Q: What does DFT-LDA give for hexagonal AgGaZr (P-6m2)?
A: The energy of formation is -0.40 eV/atom.

Task: estimate the optPBE-vdW result for tetragonal MoRh (P4/mmm).
Answer: energy of formation -0.19 eV/atom

Q: What does PBEsol+D3(BJ) give for CdI2-type Se2Sn?
A: The energy of formation is -0.38 eV/atom.
In experiments on it, the formation enthalpy is -125 kJ/mol, or -0.432 eV/atom (298 K).

Q: What does HSE06 hybrid DFT give for BeHgGeS4 (I-4)?
A: The energy of formation is -0.56 eV/atom.